We ran LDA on Hf2V (P-3m1) and found that its N(E) within ~0.2 eV of E$_F$ is 1.078 states/eV per atom.

We ran PBEsol on tetragonal Sr$_2$TiRuO$_6$ (#123) (biaxial ε$_∥$ = -1.5%, (001) plane) and found that its N(E) within ~0.2 eV of E$_F$ is 0.318 states/eV per atom, its total energy per atom referenced to zero strain is 7.577 meV atom⁻¹ and its mean biaxial stress (tension positive) is -6.847 GPa.

We ran PBEsol on rhombohedral AgGaOTe (#160) (under 8 GPa) and found that its N(E) within ~0.2 eV of E$_F$ is 0.360 states/eV per atom.

We ran PBEsol on cubic molybdenum (#229) and found that its N(E) within ~0.2 eV of E$_F$ is 0.617 states/eV per atom, its mean Fermi speed is 7.951 10⁵ m/s, its G$_{Hill}$ is 124.6 GPa, its aggregate Young's modulus Y (VRH) is 326.0 GPa, its elastic constant C$_{11}$ is 496.4 GPa and its elastic constant C$_{12}$ is 177.3 GPa. Measurements on Mo (Im-3m) find a shear modulus of 121 GPa (bcc), a Young's modulus of 317 GPa (polycrystal, as-rolled), a C11 of 464.8 GPa (bcc, 298 K) and a C12 of 172.4 GPa (bcc, single crystal, 298 K).

When hexagonal BeGa$_2$P$_2$S (#187) is calculated with PBE, the N(E) within ~0.2 eV of E$_F$ is 0.163 states/eV per atom.

We ran revTPSS on Cd4SeTe3 (P4/mmm) and found that its N(E) within ~0.2 eV of E$_F$ is 0.312 states/eV per atom.

We ran LDA on V2OSeI2 (P4mm) and found that its N(E) within ~0.2 eV of E$_F$ is 0.992 states/eV per atom, its spin polarization near E$_F$ is 18.34 % and its highest spin moment of any atom is 1.558 μB.

When Ba2Zr2N3F3 (P4mm) is calculated with PBE (remark: doubtful: the k-mesh, or the interpolation on it, may be too coarse), the N(E) within ~0.2 eV of E$_F$ is 0.138 states/eV per atom.

We ran PBEsol on cubic PdCd$_3$ (#221) (under uniaxial strain of +3% in the [001] direction, other dimensions fixed) and found that its N(E) within ~0.2 eV of E$_F$ is 0.312 states/eV per atom, its mean Fermi speed is 11.68 10⁵ m/s, its total energy per atom referenced to zero strain is 5.526 meV atom⁻¹ and its longitudinal stress in uniaxial tension (+) or compression (−) is 3.226 GPa.

When Ba2TaIrO6 (P4/mmm) is calculated with r²SCAN, the N(E) within ~0.2 eV of E$_F$ is 0.140 states/eV per atom.

We ran PW91 on orthorhombic ZrTiSiGe (#47) and found that its N(E) within ~0.2 eV of E$_F$ is 0.525 states/eV per atom.

When TiMoTe4 (P-6m2) (+3% shear strain between [11-20] and [0001]) is calculated with LDA, the N(E) within ~0.2 eV of E$_F$ is 0.359 states/eV per atom, the total energy per atom referenced to zero strain is 1.331 meV atom⁻¹ and the τ$_{shear}$ is 0.551 GPa.

When PtCoSi (F-43m) is calculated with PBEsol, the N(E) within ~0.2 eV of E$_F$ is 0.493 states/eV per atom, the mean Fermi speed is 5.839 10⁵ m/s, the G$_{Hill}$ is 79.20 GPa, the aggregate Young's modulus Y (VRH) is 212.3 GPa, the elastic constant C$_{11}$ is 377.6 GPa and the elastic constant C$_{12}$ is 143.5 GPa.

We ran LDA on a sheet of MoSnSe4 and found that its N(E) within ~0.2 eV of E$_F$ is 0.566 states/eV per atom.

When tetragonal Co$_2$HfSi$_2$ (#139) (biaxial ε$_∥$ = -0.8%, (001) plane) is calculated with r²SCAN, the N(E) within ~0.2 eV of E$_F$ is 0.399 states/eV per atom.

When rhombohedral Sc$_4$IrPtGa$_2$ (#166) (+1.6% equibiaxial strain in (0001), other strain components zero) is calculated with AM05, the N(E) within ~0.2 eV of E$_F$ is 0.499 states/eV per atom.

When hexagonal Zr$_3$C$_2$ (#194) is calculated with r²SCAN, the N(E) within ~0.2 eV of E$_F$ is 0.204 states/eV per atom.

When trigonal TiRhAl (#156) is calculated with PBE, the N(E) within ~0.2 eV of E$_F$ is 0.949 states/eV per atom and the mean Fermi speed is 2.287 10⁵ m/s.

We ran r2SCAN+SOC on tetragonal bismuth dioxide (#136) and found that its N(E) within ~0.2 eV of E$_F$ is 0.360 states/eV per atom.

When rhombohedral NbMoN$_2$ (#166) is calculated with WC, the N(E) within ~0.2 eV of E$_F$ is 0.653 states/eV per atom and the mean Fermi speed is 5.438 10⁵ m/s.

We ran PW91 on hexagonal CsTiBr$_3$ (#194) (+3% equibiaxial strain in (0001), other strain components zero) and found that its N(E) within ~0.2 eV of E$_F$ is 0.573 states/eV per atom and its spin polarization near E$_F$ is 81.13 %.

When tetragonal LaGeGa (#119) (constrained to the LaGeSi lattice) is calculated with PBEsol, the N(E) within ~0.2 eV of E$_F$ is 0.394 states/eV per atom.

We ran PBE on orthorhombic CoNiGe$_2$ (#26) (biaxial ε$_∥$ = -2%, (100) plane) (remark: doubtful) and found that its N(E) within ~0.2 eV of E$_F$ is 0.329 states/eV per atom.

When LuS (Fm-3m) (on the lattice of YS) is calculated with WC, the N(E) within ~0.2 eV of E$_F$ is 0.474 states/eV per atom and the mean Fermi speed is 8.319 10⁵ m/s.

We ran PBEsol on tetragonal Fe$_6$Ga$_2$C (#123) (-3.6% equibiaxial strain in (100), other strain components zero) and found that its N(E) within ~0.2 eV of E$_F$ is 0.916 states/eV per atom, its spin polarization near E$_F$ is -31.64 %, its highest spin moment of any atom is 2.083 μB and its mean biaxial stress (tension positive) is -21.40 GPa.

We ran PBE on NbSbBr (P-6m2) and found that its N(E) within ~0.2 eV of E$_F$ is 0.677 states/eV per atom.

We ran LDA on an atomically thin sheet of NaGaSe$_2$ (constrained to the InGaSe$_2$ lattice) and found that its N(E) within ~0.2 eV of E$_F$ is 1.160 states/eV per atom.

When hexagonal TaCrAlC (#186) is calculated with PBEsol, the N(E) within ~0.2 eV of E$_F$ is 0.545 states/eV per atom.

When tetragonal La$_2$ScTiO$_6$ (#123) (under 4 GPa) is calculated with RPBE, the N(E) within ~0.2 eV of E$_F$ is 0.387 states/eV per atom and the spin polarization near E$_F$ is 34.97 %.

When monoclinic Pt$_3$IrGe$_2$Si$_2$ (#6) (biaxial ε$_∥$ = -1.5%, (010) plane) is calculated with PBEsol, the N(E) within ~0.2 eV of E$_F$ is 0.237 states/eV per atom, the total energy per atom referenced to zero strain is 4.774 meV atom⁻¹ and the mean biaxial stress (tension positive) is -3.434 GPa.

We ran PBE on B2 cobalt aluminide (under 20 GPa) and found that its N(E) within ~0.2 eV of E$_F$ is 0.365 states/eV per atom and its mean Fermi speed is 3.480 10⁵ m/s.

We ran PBE on HfMoN2 (P-6m2) and found that its N(E) within ~0.2 eV of E$_F$ is 0.444 states/eV per atom and its mean Fermi speed is 4.426 10⁵ m/s.